Simulation summary

compound; symmetry; system; theory; remark; result; experiment
YRhO3; Pnma; -; r²SCAN; -; V/N 11.4 A^3/atom; -
titanium niobium carbide (TiNb3C4); Cmmm, no. 65; (201) facet; the study of adsorption in HSE06+D4 (starting from r2SCAN's structures); -; ΔE_ads of O (HSE06-D4) 0.48 eV; -
titanium gallium nitride (Ti4GaN2); P63/mmc, no. 194; -; r²SCAN; -; "volumetric mass density 5.41 g/cm3; decomposition energy ΔE_d (compound minus competing phases) 36 meV per atom; cohesive energy of the solid 5.81 eV/atom; N(E_F) 0.74 per eV per atom"; -
Ta3GaC; Cmcm; -; revTPSS; -; V/N 14.4 A^3/atom; -
copper hafnium telluride (Cu4HfTe4); I-42m, no. 121; (101) facet; the study of adsorption in HSE06+D4 (starting from r2SCAN+rVV10's structures); at this coverage; ΔE_ads of H (HSE06-D4) 0.80 eV; -
potassium gold germanide (K4Au7Ge2); R-3m, no. 166; (0001) facet; the study of adsorption in HSE06 (starting from r2SCAN's structures); -; energy of hydrogen adsorption with the Heyd–Scuseria–Ernzerhof (HSE06) functional -0.21 eV; -
barium iron uranium oxide (Ba2FeUO6); Fm-3m, no. 225; arsenic at an interstitial site (As_i); r2SCAN+U; -; "binding energy of a single interstitial As atom -4.58 eV; relaxation volume of one As interstitial 41.9 Å3; difference in total cell magnetic moment (with minus without one interstitial As atom) -3 Bohr magnetons"; -
magnesium mercury selenide (Mg2HgSe3); P-4m2, no. 115; -; r2SCAN+rVV10; -; "volumetric mass density 4.98 g/cm3; decomposition energy ΔE_d (compound minus competing phases) 31 meV per atom; cohesive energy of the solid 3.12 eV/atom"; -
molybdenum gallium boride (Mo2GaB); P63/mmc, no. 194; -; r²SCAN; -; V/N 13.5 A^3/atom; -
copper scandium oxide (Cu3ScO6); P-3m1, no. 164; -; r²SCAN; -; V/N 10.9 A^3/atom; -
RaNb8O14; Pbam; -; r²SCAN; -; V/N 12.6 A^3/atom; -
S2 Sc4 Se1; R-3m, no. 166; (0001) facet; r²SCAN; -; ΔE_ads of undissociated NH3 at the r²SCAN level -1.06 eV; -
I2 O6 Pb3 Se2; C2/c, no. 15; -; r²SCAN; -; V/N 22.0 A^3/atom; -
calcium metagermanate; Cmcm, no. 63; -; r2SCAN+rVV10; -; E_f -2.52 eV/atom; CaGeO3 (triclinic, P-1): formation enthalpy = -1285.3 kJ/mol, or -2.6642 eV/atom (298 K)
Y3Si6N11; P4bm; interstitial Na; a hydrogen-like model (on r2SCAN's band mass); a hydrogen-like estimate; "donor ionization energy ΔE_D from the conduction band edge 0.15 eV; depth of the defect's deepest level from the nearer band edge 0.15 eV"; -
hafnium nickel arsenide (Hf3Ni4As4); Immm, no. 71; -; r²SCAN; -; "shear modulus 64 GPa; elastic modulus 169 GPa"; -
magnesium tantalate; P42/mnm, no. 136; (110) facet; r²SCAN; -; "electron affinity χ from a semilocal functional 4.45 eV; semilocal ionisation potential IP = E_vac − E_V 7.86 eV"; -
Ag16 Re1 S16 Sn7 Te8; Fmm2, no. 42; -; r2SCAN+rVV10; -; "volumetric mass density 5.60 g/cm3; decomposition energy ΔE_d (compound minus competing phases) 107 meV per atom; cohesive energy of the solid 3.37 eV/atom"; -
nickel monoxide; Fm-3m, no. 225; (100) facet; the study of adsorption in HSE06 (starting from r2SCAN's structures); -; "E_ads of H2O (HSE06) -0.42 eV; E_ads of NH3 (HSE06) -0.56 eV; ΔE_ad(H2O) − ΔE_ad(NH3) from hybrid DFT (HSE06) 0.13 eV"; -
Ag2 O6 Te1 Zr1; R-3, no. 148; -; an optimally tuned hybrid with spin-orbit coupling; -; calculated band-gap energy 5.07 eV; -
sodium molybdate; Fd-3m, no. 227; -; r²SCAN; -; "shear modulus 33 GPa; elastic modulus 85 GPa"; -
ordered Cu2Hg0.125Zn0.875GeS4; P-42m, no. 111; -; r2SCANh; -; E_f -0.58 eV/atom; -
cesium gold telluride (CsAuTe); Pmma, no. 51; -; HSE; -; "calculated direct gap E_g^dir 1.80 eV; calculated band gap with SOC 1.70 eV"; -
C1 N3 Ti4; R-3m, no. 166; -; r²SCAN; -; "surface energy γ of the lowest-energy face in its most stable termination at the nitrogen-rich limit 1.57 J/m^2; WF of the most easily formed facet in its most stable termination at the nitrogen-rich chemical potential limit 3.04 eV"; -